the reaction Ru(acac)2(CO)2* → Ru(CH3C(O)CHC(CH2)O)(acac)(CO)2* + H* on Ru(0001) precovered with 12.6 Si per nm² (1.59 nm² cell, acac: acetylacetonate) was studied in RPBE//rev-vdW-DF2 (remark: the surface itself rearranges; an adsorbed state may be short-lived; the layer has a lower arrangement that the search missed; the barrier may be far too high, as the path may not begin at the reactant's lowest pose; the layer rearranges into a lower form than its reference; the search may have missed a lower arrangement of the layer; only an estimate, as no saddle converged; the reactant is unbound in this method, so this means little), where its barrier height from the adsorbed reactant to the transition state equals 1.82 eV.